Compound  System  Method  Shortest Sn–Cl bond length [angstrom]  Longest Sn–Cl bond distance [angstrom]  Sn–O distance to the hydroxido ligand [angstrom]
aqueous [SnCl4(OH)2]²⁻  octahedral, singlet  B3LYP-D4/C-PCM with no outer waters  2.501  2.537  2.053
[SnCl₂(OH)₂]2- in aqueous media  seesaw, singlet  B3LYP-D4/C-PCM with no outer waters  2.739  2.990  2.134